At the r2SCAN level, Li3SeF in Pm-3m shows a computed band gap of 4.86 eV.
At the MS0 level, L12 CrPd3 in No. 221 (-1.5% uniaxial strain along [001], other dimensions held) shows a computed band gap of 0.00 eV.
According to revPBE0, half-Heusler TiPtGe (+2% uniaxial strain along [111]) has a computed band gap of 2.23 eV.
According to HSE06, FePb in Cmmm has a computed band gap of 0.00 eV.
At the CAM-B3LYP level, Sn3Ge3S3TeSe2 in No. 8 shows a computed band gap of 2.79 eV.
According to r2SCAN0, CdHg2Te3 (cadmium mercury telluride) in No. 36 has a computed band gap of 1.39 eV.
At the HSE06 level, the Sc-W-Mo compound Sc2WMo in No. 99 shows a computed band gap of 0.00 eV.
According to SCAN0, In3GaAs3Sb in No. 25 has a computed band gap of 1.01 eV.